DFT results

Calculations on LiBiSe2 (P4mm, tetragonal) with PET-MAD-S 1.6 (machine-learned potential) (remark: without LO-TO splitting) yield a highest Γ-point phonon frequency of 211 cm-1.
Calculations on a sheet of GaS with PET-OMAD-S (machine-learned potential) (remark: without LO-TO splitting) yield a highest Γ-point phonon frequency of 355 cm-1.
Calculations on Li2YInO4 (I-4m2, tetragonal) with SevenNet-l3i5 (machine-learned potential) (remark: without LO-TO splitting) yield a highest Γ-point phonon frequency of 493 cm-1.
Experiment gives unstrained AlP (F-43m) a zone-centre TO phonon of 54.6 meV (300 K). With SevenNet-l3i5+D3(BJ) (machine-learned potential), we obtain for zinc-blende AlP (F-43m) (-2.4% biaxial strain in the (110) plane) (remark: without LO-TO splitting) a highest Γ-point phonon frequency of 426 cm-1.